Simulation summary

Compound	Space group	System	Method	Remark	Result
amorphous gallium-zinc oxide (5:1 Ga:Zn)	-	O atom (neighbours Zn at 1.89 Å (which has 3 O), Ga at 1.91 Å (5 O), Ga at 1.94 Å (6 O)), defect-free quenched configuration #6, spectral broadening 1 eV, measured ZnO peak used as the energy calibration standard	r2SCAN with a full core hole	such values missed their lab check; a learned potential made the glass	photon energy at which the O K-edge absorption cross section first reaches 0.25 Mb 532.12 eV; centre of gravity of the oxygen K-edge X-ray absorption spectrum over 528–548 eV 538.88 eV; oxygen K-edge absorption peak energy (1st of 4 peaks) 534.0 eV; O K-edge NEXAFS peak energy (2nd peak out of 4) 537.1 eV; photon energy at the 3rd of 4 O K-edge absorption maxima 540.3 eV; energy of the 4th of 4 peaks in the oxygen K-edge X-ray absorption spectrum 546.9 eV
β-Ga2O3	-	(Li(Ga) + Zr(Ga)) complex, charge 0, spin 1/2, on the Ga site with 4 O at a mean 1.84 Å and the Ga site with 6 O at a mean 2.00 Å, about C1 symmetry, nucleus: Ga with 4 O at 1.83 to 1.86 Å, 3.29 Å from the atom with the most spin	PBEsol on HSE06 geometries	the isotropic part lacks core polarization	isotropic hyperfine parameter a(⁶⁹Ga) -23.6 MHz; ⁶⁹Ga anisotropic hyperfine parameter b (A∥ = a + 2b) 0.72 MHz
GaN, layered hexagonal, buckling suppressed by constraint, cation-site dopants Be (8.33%) and Hf (8.33%)	-	zero external stress, random alloy modelled by one Ga40Be4Hf4N48 SQS	r²SCAN	not checked against measurements	a 3.296 Å; cell length c 4.791 Å
4H-SiC(0001), with one OH on each top Si atom	-	recoil ejection of H from the surface, kick along the outward normal to the H atom, which has 1 H-O bond to the surface and is outermost, 0.98 nm² cell at 0 K	r²SCAN	not checked against measurements	E_removal (neutral H to infinite separation, unrelaxed) 5.33 eV
W(110), with half a layer of O in threefold hollows (2×1)	-	reaction N2H4 → NHNH2* + H* (dissociative adsorption), 1.13 nm² cell	transition-state theory on r2SCAN+rVV10	this method missed its lab check on barriers	log10 of the rate constant in s⁻¹ from the adsorbed state at 100 °C 6.0; log10 of the rate constant in s⁻¹ from the adsorbed state at 200 °C 7.5; log10 of the rate constant in s⁻¹ from the adsorbed state at 300 °C 8.5; log10 of the rate constant in s⁻¹ from the adsorbed state at 400 °C 9.1
N vacancy with added 2 F near the interface of pseudomorphic Al0.25Ga0.75N on GaN(0001)	-	1.6 Å inside GaN from interface 1, Al0.25Ga0.75N/GaN on the (0001) Ga face	r²SCAN	one site in one model; not checked against measurements	E_pass (vs. F2 molecules, E_F at GaN midgap, exothermic if negative) -6.99 eV; passivation reaction energy (negative if exothermic) from 2 HF, releasing H2 (Fermi level at mid-gap of GaN) -1.36 eV
amorphous Ga-Zn oxide (Ga:Zn = 2:1)	-	O atom (neighbours Ga at 1.85 Å (which has 4 O), Ga at 1.93 Å (3 O), Zn at 2.08 Å (4 O); 3.7 Å from the defect) at an O vacancy holding one H (charge -1; as H on metal; the missing O was bonded to 2 Ga and 1 Zn; nearest metals Ga at 1.8 Å, Ga at 1.9 Å, Ga at 3.1 Å, Ga at 3.1 Å and Zn at 3.3 Å)	HSE06 on r2SCAN geometries	such values missed their lab check; a learned potential made the glass; metals trap two of the electrons; the sign means little, as η is near 1	nuclear quadrupole coupling constant C_Q of ¹⁷O 5.84 MHz; η_Q 0.98
amorphous 1:2:1 indium-gallium-zinc oxide	-	O atom (bonded to 1 In, 1 Ga and 2 Zn; 2.68 Å from the defect) at interstitial H (charge -1; as H on metal; nearest metals Ga at 1.6 Å, Zn at 2.6 Å, Ga at 2.8 Å, Zn at 2.9 Å and In at 3.0 Å)	HSE06 on r2SCAN geometries	such values missed their lab check; a learned potential made the glass; usually not the lowest form at this charge; includes a lasting rearrangement of the glass	nuclear quadrupole coupling constant C_Q of ¹⁷O -3.15 MHz
a single Ti adatom at a B step (with a triangular microfacet) of Pd(111)	-	-	transition-state theory on r2SCAN+rVV10 with PBEsol's prefactor	this method missed its lab check on barriers; the adatom is metastable, as it's lower once it enters or rearranges the surface; the slab's magnetism may be an artefact; only a scale, as the barrier is under 3 kT	intralayer hop rate per path on the terrace, 250 °C 4e+11 s⁻¹; intralayer hop rate per path on the terrace, 400 °C 6.7e+11 s⁻¹
clean TiN(100) slab	-	surface Ti atom (bonded to 5 N, and to Cl of the adsorbate; level with the adsorbate-free surface's top heavy atom) beside reacted SiH3Cl (split into SiH3 (on N and Ti) and Cl (on Ti)), surface coverage 0.86 nm⁻²	PBEsol ΔSCF on r2SCAN+rVV10 geometries	its lab check passed, but had no case like this; other products may be lower	ΔE_B(Ti 2p3/2) relative to the substrate line 0.15 eV
RuTi	Pm-3m	vacancy-mediated migration of Ge, on the Ru sublattice, in a pair with one Ru vacancy	optB86b-vdW on r2SCAN geometries	not checked against measurements	E_b(solute–vacancy), with E_b > 0 for attraction 0.21 eV
the reactant complex of the gas-phase oxidative addition Ir(hfac)(CO) + SiH2Cl2 → IrH(SiHCl2)(hfac)(CO)	-	singlet; hfac: hexafluoroacetylacetonate	PBE0-D3(BJ)//ωB97X-D3(BJ)	not checked against measurements	298 K enthalpy referenced to the isolated reactants -134.5 kJ mol⁻¹
Cu	Fm-3m	ordered alloy with Se on 1 of 16 Cu sites, neutral Cu15Se cell of symmetry Im-3m, in tension along [110], other stresses relaxed	r²SCAN	-	elastic strain energy per atom under a tensile strain of 1% 0.5 meV atom⁻¹; elastic strain energy per atom under a tensile strain of 2.5% 2.5 meV atom⁻¹; elastic strain energy per atom under a tensile strain of 5% 8.3 meV atom⁻¹; elastic strain energy per atom under a tensile strain of 6.2% 11.8 meV atom⁻¹; elastic strain energy per atom under a tensile strain of 7.5% 15.5 meV atom⁻¹; elastic strain energy per atom under a tensile strain of 8.2% 17.5 meV atom⁻¹
bare (-111) surface of monoclinic HfO2	-	N atom (in C9H17HfN2; bonded to 2 C and Hf, and to Hf of the surface; one of 2 alike) of the adsorbed product of the step HfCp(NMe2)3 → Hf(C5H5)(NMe2)2* + NMe2*, surface coverage 0.76 nm⁻²	r2SCAN ΔSCF on r2SCAN+rVV10 geometries	not checked against measurements; the product may have lower forms	N 1s core-level shift (CLS) vs. N bonded to 2 C and Hf in gas-phase CpHf(NMe2)3, averaged over 3 such atoms 0.44 eV; initial-state term of the N 1s BE shift, ref. N bonded to 2 C and Hf in gaseous HfCp(NMe2)3 (average of 3 such atoms) 1.43 eV; screening contribution to the N 1s binding-energy shift relative to N bonded to 2 C and Hf in cyclopentadienyltris(dimethylamido)hafnium vapour, averaged over 3 such atoms -0.99 eV
P4mm PbTiO3(001) slab between two RuO2-terminated SrRuO3(001) electrodes held at the same potential	-	17 cation planes thick, ending in PbO, cubic perovskite SrRuO3 strained to fit the film, abrupt single-domain model, with La in place of all the outermost cations at its top interface, polarized away from the top interface, reached by spontaneous reversal from the opposite polarity	r2SCAN+rVV10	the same calculation in HSE06 missed its lab check; sensitive to spin; carriers spilled into the film in r2SCAN+rVV10, so barriers and fields reflect a pinned band edge, not the interface	electron Schottky barrier height with polarization pointing away from the interface 0.79 eV; electron barrier Φ_e at the interface with positive bound polarization charge -0.05 eV; hole barrier height for polarization directed away from the interface 1.22 eV; φ_Bp at the interface where P points from the film into the electrode 2.06 eV
outward diffusion of N at the Al/Ni-terminated NiAl(110) surface	-	the most weakly bound atom of an adsorbed layer of 5.7 N atoms/nm² (4 per cell), with the others left on the surface, from its most stable site 2.15 to 4.3 Å deep to that up to 2.15 Å deep	BEEF-vdW on rescaled rev-vdW-DF2 geometries	not checked against measurements	zero-point-exclusive overall barrier height 0.10 eV
C	Fd-3m	Pt(C), charge -1, spin 3/2, about Td symmetry, nucleus: C with 4 C at 1.52 to 1.54 Å, 5.06 Å from the atom with the most spin, mean of 12 alike	HSE	-	¹³C hyperfine A-tensor eigenvalue closest to zero 1.24 MHz; intermediate-magnitude principal value of the ¹³C hyperfine tensor 1.33 MHz; A(¹³C) principal value (largest in magnitude) 2.34 MHz; core-polarization contribution to the ¹³C isotropic hyperfine coupling constant -0.24 MHz
amorphous indium-gallium oxide (1:5 In:Ga)	-	In atom (bonded to 6 O; 3.68 Å from the defect) at an O vacancy holding one H (charge +1; as H on metal; the missing O was bonded to 3 Ga; nearest metals Ga at 2.0 Å, Ga at 2.1 Å, Ga at 2.2 Å, In at 3.5 Å and In at 3.7 Å)	r²SCAN	such values missed their lab check, which had only other elements; a learned potential made the glass	¹¹⁵In nuclear quadrupole coupling constant (C_Q) -219 MHz; η_Q 0.78
interstitial O near the interface of SiO2 on Si(001)	-	0.4 Å into the Si from interface 1, bonded to 2 Si at charge +2, bonded to 2 Si at charge -2	HSE	one site in one model; shallow levels aren't counted; the defect moves or rebonds away from this site	equilibrium charge state for any Fermi level position in the Si gap 0.00 e
Ag(111) (clean surface)	-	ordered monolayer of the phosphonic acid C6H7O3P (R-PO(OH)2 → RPO3* + H2, R = phenyl)	r2SCAN+rVV10 on rev-vdW-DF2 geometries	this kind of calculation missed its lab check	packing density with the lowest energy per molecule among 3.47, 3.97 and 4.63 3.47 molecules/nm²
rutile TiO2	-	Pd(Ti), charge -2, spin 1, about D2h symmetry, nucleus: Ti with 6 O at 1.86 to 2.01 Å, 2.93 Å from the atom with the most spin, mean of 2 alike	r2SCAN on HSE06 geometries	not checked against measurements	⁴⁷Ti quadrupolar coupling constant 25.7 MHz
SiO2 (amorphous, surface OH: 4.1 nm⁻²)	-	band of the antisymmetric C-H stretch of CH3 bonded to N (the higher in wavenumber of 2 such; 2 modes per cell) at the reacting site before the step O-H* + (O)2Hf(C5H5)(NMe2)* → (O)3Hf(C5H5)* + HNMe2 (earlier: HfCp(NMe2)3 binds at O-H and loses NMe2 as HNMe2, then the grafted group loses NMe2 as HNMe2 to another O-H), 1.5 nm² supercell	r2SCAN+rVV10	such values missed their lab check in r2SCAN+rVV10; one small patch, and a learned potential made the glass	harmonic vibrational frequency of the band's lowest mode 3054 cm⁻¹; maximum harmonic wavenumber among the band's modes 3083 cm⁻¹
CaF2	Fm-3m	Y on Ca's site next to a vacancy of Ca, in its lowest form at each charge	DD-r2SCAN	not checked against measurements	lowest eigenvalue of the elastic dipole tensor in charge state -1, with the Fermi level at the VBM (positive for lattice expansion) 6.1 eV; elastic dipole P_mid (intermediate eigenvalue, positive for outward expansion of the crystal), charge -1, E_F = VBM 6.3 eV; P_max(q = -1, E_F = E_VBM), largest eigenvalue of the elastic dipole tensor (positive = expansion) 6.7 eV
La substituting for W in amorphous W39Si23N38	-	arithmetic mean over sites	PBEsol on r2SCAN geometries	not checked against measurements; a learned potential made the glass; only 1 site gave a value; sites were chosen for an easy hop of the host's atom	defect-pair binding energy with a neighbouring V_W (positive: attractive, negative: repulsive) -0.43 eV
individual Sn atom on the (0001) surface of Os	-	-	transition-state theory on PBEsol with r2SCAN+rVV10's prefactor	the same calculation in r2SCAN+rVV10 missed its lab check on barriers; only a scale, as the barrier is under 3 kT	hopping rate per path in the easiest direction at 250 °C 1e+11 s⁻¹; hopping rate per path in the easiest direction at 400 °C 1.9e+11 s⁻¹
a single Al adatom at a B step (with a triangular microfacet) of Ir(111)	-	-	transition-state theory on r2SCAN+rVV10	this method missed its lab check on barriers; the program warned about an electronic state; the prefactor is assumed, and may be tenfold off	exchange rate per path for step descent at 25 °C 20 s⁻¹; exchange rate per path for step descent at 100 °C 3800 s⁻¹; exchange rate per path for step descent at 250 °C 1.5e+06 s⁻¹; exchange rate per path for step descent at 400 °C 4.3e+07 s⁻¹
monoclinic ZrO2	P21/c	Nb on Zr's site next to Sc on Zr's site, charge -1, spin 1/2, about C1 symmetry, nucleus: Nb with 7 O at 1.96 to 2.31 Å, part of the defect and with the most spin	r2SCAN on HSE06 geometries	-	Voronoi spin population of the atom 0.731 electrons
amorphous W39Si23N38 with one added Nb atom	-	relaxation started from the biggest holes in the network, averaged over sites	r²SCAN	a learned potential made the glass	q_Bader(Nb) at the energy minimum 1.67 e; V_B(Nb), relaxed site 12.7 Å3; magnetic moment of Nb at rest 0 μB; nearest-neighbour distance from Nb at its equilibrium position 2.08 Å
clean GaAs(110) slab	-	surface As atom (bonded to 3 Ga, and to Ga of the adsorbate; 0.1 Å below the adsorbate-free surface's top heavy atom) beside intact adsorbed GaMe3, surface coverage 0.74 nm⁻²	PBEsol ΔSCF on r2SCAN+rVV10 geometries	its lab check passed, but had no case like this; its calibration, in a metal, may not carry over; at best metastable, as a reacted form is lower	binding energy E_b of the arsenic 3d5/2 level with respect to the vacuum level of the surface without adsorbates (calibrated to one measured line) 45.77 eV
amorphous Ga-Zn oxide (Ga:Zn = 1:1)	-	O atom (bonded to 1 Ga and 2 Zn; to 1 Ga and 3 Zn without the defect; 3.24 Å from the defect) at an O vacancy (charge +2; the missing O was bonded to 2 Ga and 1 Zn; nearest metals Zn at 2.5 Å, Ga at 2.9 Å, Ga at 2.9 Å, Zn at 2.9 Å and Ga at 3.1 Å)	LAK on r2SCAN geometries	such values missed their lab check; a learned potential made the glass; includes a lasting rearrangement of the glass	nuclear quadrupole coupling constant C_Q of ¹⁷O 4.37 MHz
MgZn7Se8	F-43m	Nb(Mg), ordered phase of the alloy	HSE	-	shortest Nb–Se bond length, q = +3 2.40 Å; off-center displacement of Nb (charge state +3) 0.03 Å; shortest Nb–Se bond length, q = +2 2.47 Å; off-center displacement of Nb (charge state +2) 0.03 Å; shortest Nb–Se bond length, q = +1 2.51 Å; off-center displacement of Nb (charge state +1) 0.02 Å
Pt(111) (clean surface)	-	ordered monolayer of the carboxylic acid C5H10O2 (R-COOH → RCOO* + ½ H2, R = butyl), 4.28 molecules/nm², 2 per cell	optB88-vdW on rev-vdW-DF2 geometries	this kind of calculation missed its lab check; such changes were mostly too negative; noisy by about 0.05 eV	Φ_coated − Φ_uncoated -1.88 eV